According to DFT (r2SCAN), a neutral Te vacancy in CoTe2 (Pnnm) (24-atom cell) has a mean density of states in a window of roughly ±0.4 eV centred on E_F of 0.645 states/eV per atom.
At the DFT (PBE) level, a (111) film of Mo (about 13 Å thick, with Nb for the outermost Mo) shows an electron work function of 3.5 eV.
At the MACE-MPA-0 (machine-learned potential) level, MgZn3Sn2O8 (R-3m) shows a θ_D^el of 443.5 K.
According to DFT (r2SCAN), As replacing C (As_C) (next to 2 Si and 2 Sn) in SnSi3C4 (Amm2) (1 in 16) has a theoretical E_gap (HOMO-LUMO) of 0.000 eV.
At the DFT (PBE) level, Cd substituting for Li in NaLiTa2O6 (R3) (1 in 4) (remark: doubtful: it includes the strain energy of another functional's geometry) shows an energy of substitution of 3.4 eV.
According to DFT (r2SCAN), a neutral Cu-on-Ag antisite defect (Cu_Ag) in AgCuAl3 (P3m1) (30-atom cell, from the pure elements) has a formation enthalpy of -0.6 eV.
At the DFT (PBEsol) level, the (010) surface of Al4P2AsSb (Cm) (8.1 Å film) shows an ionization potential (IP) of 5.4 eV.
According to HSE06@PBE, a 2D sheet of ReAg2Cl6 (R-3) (2 layers) has an ionization potential (IP) of 7.2 eV.